rhombohedral CuCsF2 (space group No. 166) by GGA-PBE => cell volume per atom 18.2 Å³ per atom
hexagonal GaInO3 (space group No. 194) by GGA-PBEsol => calculated Eg^dir 1.764 eV [experiment: GaInO3 (β-Ga2O3 type, C2/m): band gap 3.3 eV (approximate)]
InAlBi2 (space group P-4m2), +1.6% biaxial strain in the (001) plane by GGA-PBE => cell volume per atom 37.1 Å³ per atom
rhombohedral AlInScYO6 (space group No. 146), +1.5% uniaxial strain parallel to [1-100] by GGA-PBE => ΔE vs. the undeformed cell 1.504 meV atom⁻¹, uniaxial stress (tension positive) 2.758 GPa
monoclinic La5N4Sb (space group No. 12) by GGA-PBEsol => ΔHf -1.28 eV/atom
rhombohedral AlIn2ScO6 (space group No. 146) by r²SCAN (remark: doubtful: it includes the strain energy of another functional's geometry) => ΔHf -2.69 eV/atom
trigonal Mo3WS4Se4 (space group No. 156), -3% uniaxial strain parallel to [11-20] by GFN1-xTB (tight binding) (remark: doubtful: it relaxed to a cell whose proportions differ from the given one's by over 8%) => cell volume per atom 18.1 Å³ per atom
trigonal PtK2C2 (space group No. 164), [11-20]–[1-100] shear strain: +1.8% by GGA-PBE => calculated band gap Eg 0.90 eV